Computed values

crystal  system  theory  remark  k_stretch(Cr–P) for the 4 nearest P atoms [eV/Å²]
InP  Cr dopant on an In site (CrIn), neutral defect with 3 unpaired electrons  HSE  its small supercell probably lowers the symmetry; rough, as its electronic state depends on the k-points; rough, as an atom is too loosely held to be harmonic  5.2